Computed values

Within RPBE, a sheet of Ni2PClBr2 (+3% uniaxial strain in its plane, at right angles to a shortest lattice vector, other dimensions held) (remark: doubtful) is found to have an energy relative to the unstrained cell of 3.129 meV/atom.
Within PET-OMat-S (machine-learned potential), Mo2P5Re2Ta (Amm2) (under 2.5 GPa pressure) is found to have a volume of 14 Å³ per atom.